{"compound": "nitrogen vacancy in a stack of a-HfO2 between two TiN(001) electrodes", "system": "in the electrode, 4.2 Å from interface 1, coordinated by 6 Ti, 8.6×10¹³ cm⁻²", "method": "HSE06", "remark": "one site in one model; only its sign was checked against measurements", "change in electron barrier height, ΔΦB,n (positive = higher EWF) [eV]": 0.01}
{"compound": "interstitial O in a heterostructure of monoclinic ZrO2(010) between TiN(001) electrodes", "system": "separation of 2.0 Å from the electrode's top atomic plane facing interface 1, areal concentration 9.2×10¹³ cm⁻²", "method": "LAK", "remark": "one site in one model; the defect moves or rebonds away from this site; only its sign was checked against measurements", "change in electron barrier height, ΔΦB,n (positive = higher EWF) [eV]": 0.23}
{"compound": "C on N's site in a stack of orthorhombic Hf0.5Zr0.5O2 between TiN(111) electrodes with 5.6 more O per nm²", "system": "1.1 Å inside the electrode from interface 1, at a site bonded to 6 Ti, 6.3×10¹³ per cm²", "method": "HSE06", "remark": "one site in one model; run without spin; only its sign was checked against measurements", "change in electron barrier height, ΔΦB,n (positive = higher EWF) [eV]": 0.00}